## OH-terminated α-cristobalite SiO$_{2}$(101), 4.9 single SiOH/nm², reaction O-H* + Mn(MeCp)(CO)3 → O-Mn(CO)3* + MeCpH (first ligand exchange), 1.63 nm² cell
r2SCAN+rVV10 results
length of the new Mn-O bond in the product: 1.82 Å